Computed values

| Compound | Space group | Method | Atomic volume [A^3/atom] |
|---|---|---|---|
| NiV2Te5 | Cmcm | r2SCAN+rVV10 | 25 |
| Hf₂Te₃ | C2/m | r2SCAN+rVV10 | 27 |
| CaCeI4 | P2/m | r2SCAN+rVV10 | 41 |
| SrMn(AsO₄)₂ | C2/m | r2SCAN+U | 13 |